First-principles data

ωB97X-D3(BJ) predicts that gaseous SbH(NEtMe)2 (name: bis(ethylmethylamido)hydridoantimony) has a r(Sb-H) (center to ligand) of 1.708 Å, a r(Sb-N) (center to ligand) of 2.017 Å, a H-Sb-N bond angle (min.) of 91 °, a largest hydrogen–antimony–nitrogen bond angle of 92 ° and an angle N-Sb-N of 106 °.